Calculated properties

formula, symmetry, case, functional, result
Sc₂Si₄Ti₃, P2₁/c, (001) facet, r2SCAN meta-GGA, surface energy γ 2.02 J/m²
FeNdSi, P4/nmm, -, DFT (PBEsol), shear modulus 49 GPa; Young's modulus 123 GPa
Ca3AuN, Pm-3m, -, r2SCAN meta-GGA, formation enthalpy -0.84 eV/atom
Y3Ni6Ga2, Im-3m, -, r2SCAN meta-GGA, cell volume per atom 15.8 Å³/atom
CoSbV, F4̄3m, -, r2SCAN meta-GGA, cell volume per atom 16.4 Å³/atom
BaSm2CoO5, Immm, -, r2SCAN+U, formation enthalpy -3.08 eV/atom
Mn3Al9Si, P63/mmc, -, r2SCAN meta-GGA, cell volume per atom 14.2 Å³/atom
CeRh2, Fd-3m, -, r2SCAN meta-GGA, crystal density 10.64 g/cm^3; cohesive energy 5.70 eV/atom; DOS at the Fermi level 1.236 per eV per atom